Formula, Space group, System, Theory, Remark, Result
tetragonal SnSi3, P-4m2, fixed GeSi3 cell, PET-MAD-S 1.6 (machine-learned potential), -, elastic constant C44 48.80 GPa; Poisson's ratio (Hill average) 0.356; longitudinal speed of sound in a polycrystal 6.551 km/s; transverse speed of sound in a polycrystal 3.100 km/s; elastic Debye temperature 377.9 K
trigonal MnSnNP, P3m1, -, PBEsol, -, density 5.647 g/cm³; mean distance to the nearest neighbour 2.038 Å; lattice constant a 3.324 Å; lattice constant c 6.719 Å; mean distance from the P site to its 3 nearest neighbours 2.195 Å
monoclinic Sr2SO5, C2/m, -, PBEsol, -, electron effective mass 0.51 m_e
L10 FeNi, P4/mmm, -, PBEsol, -, lowest optical phonon at the zone centre (negative if imaginary) 213.1 cm⁻¹
tetragonal Pb2TiNbO6, P4/mmm, -, TPSS, -, magnetic moment 0.03 μB/atom
hexagonal Mo3CrN4, P-6m2, -, SevenNet-0 (machine-learned potential), -, volume 10.0 Å³/atom
Cs3AuS, P63/mmc, -, SevenNet-l3i5 (machine-learned potential), doubtful: it relaxed to a cell whose proportions differ from the given one's by over 8%, elastic constant C11 12.11 GPa; elastic constant C12 8.00 GPa; elastic constant C13 -3.31 GPa; elastic constant C33 15.23 GPa; elastic constant C44 -1.28 GPa
rhombohedral Mg5S3SeTe, R3m, -, PET-OMat-S (machine-learned potential), -, bulk modulus 47 GPa
rocksalt HfN, Fm-3m, -, PBEsol, without LO-TO splitting, highest zone-center phonon 510 cm-1
monoclinic BaSrTi2O6, Cm, +1.5% [100]/[010] shear strain, r2SCAN, doubtful, hole mass (harmonic mean over directions) 1.241 m_e
Sc4InAlN6, Cm, +3.6% shear strain between [100] and [010], PBEsol, -, hole mass (harmonic mean over directions) 0.662 m_e; energy relative to the unstrained cell 4.983 meV/atom; shear stress 4.045 GPa
orthorhombic Mn3Co2IrGe6, Cmmm, -, PBEsol, -, formation energy -0.19 eV/atom